Simulation summary

Q: What does HSE06+BSE give for rhombohedral CO2 (carbon dioxide) [R-3m]?
A: The 50th-percentile optical transition energy is 10.93 eV.

Task: estimate the GGA-PBEsol result for monoclinic MgZnBiSbN4 [Pc] (-1% biaxial strain in the (001) plane).
Answer: 50th-percentile optical transition energy 4.143 eV, energy relative to the unstrained structure 0.625 meV atom⁻¹ and average in-plane stress (σxx + σyy)/2 (tensile > 0) -0.603 GPa

Task: estimate the GGA-PBEsol result for orthorhombic perovskite yttrium scandate (+1.5% uniaxial strain along [100]).
Answer: 50th-percentile optical transition energy 8.097 eV, energy relative to the unstrained structure 2.087 meV atom⁻¹ and uniaxial normal stress (compression negative) 3.877 GPa

Task: estimate the HSE06 hybrid DFT result for orthorhombic YCuO3 [Pbcm] (remark: doubtful: the result may have an error that comes from the set-up or the analysis).
Answer: 50th-percentile optical transition energy 5.275 eV

Task: estimate the GW (G0W0 from PBE) result for tetragonal Ca3Ga2O6 [I4/mmm].
Answer: 50th-percentile optical transition energy 10.26 eV

Task: estimate the r2SCAN meta-GGA result for tetragonal SrCaSn2O6 [P4/mmm].
Answer: 50th-percentile optical transition energy 9.306 eV

Q: What does revTPSS give for HgZn5S5Se [P3m1] (-2.4% uniaxial strain along [0001])?
A: The 50th-percentile optical transition energy is 5.950 eV, the energy relative to the unstrained structure is 5.938 meV atom⁻¹ and the uniaxial normal stress (compression negative) is -2.464 GPa.

Q: What does GGA-PBEsol give for Ca2AlTaO6 [Fm-3m] (on the lattice of Sr2AlTaO6)?
A: The 50th-percentile optical transition energy is 7.371 eV.